hydroxylated α-cristobalite SiO₂(101) (single silanols, 4.9 OH/nm²), C atom (in C10H24N3W; bonded to N and 3 C; one of 2 alike) of the adsorbed product of the step O-H* + W(NtBu)2(NMe2)2 → O-W(NtBu)2(NMe2)* + HNMe2, coverage 0.61 per nm² / PBEsol ΔSCF on r2SCAN+rVV10 geometries (remark: not checked against measurements; the product may have lower forms) / core-level C 1s binding-energy shift (relative to C bonded to N and 3 C in gaseous W(NtBu)2(NMe2)2) 0.13 eV
Ru(0001) surface with a 1/4 ML p(2×2) oxygen adlayer in hcp hollow sites, C atom (in CH3; bonded to 3 H, and to Ru of the surface; one of 2 alike) of reacted GaMe3 (split into CH3Ga (on Ru) and 2 × CH3 (on Ru)), coverage 0.99 per nm² / RPBE ΔSCF on r2SCAN+rVV10 geometries (remark: not checked against measurements; other products may be lower) / C 1s core-level shift (CLS) referenced to C with 3 H and one Ga as bonded neighbors in the free TMGa molecule, corrected by adding the work function of the adsorbate-free surface -1.99 eV
bare, unpassivated (-111) surface of the monoclinic polymorph of HfO₂, C atom (bonded to 3 H and N; one of 4 alike) of intact adsorbed Hf(NEtMe)4, coverage 0.76 per nm² / r2SCAN ΔSCF on r2SCAN+rVV10 geometries (remark: not checked against measurements) / C 1s core-level shift relative to C bonded to 3 H and one N in gas-phase Hf(NEtMe)4 -0.67 eV / initial-state C 1s CLS (ref. C bound to 3 H and N in TEMAH gas) 0.48 eV / C 1s final-state shift vs. C bonded to 3 H and N in TEMAHf vapor -1.15 eV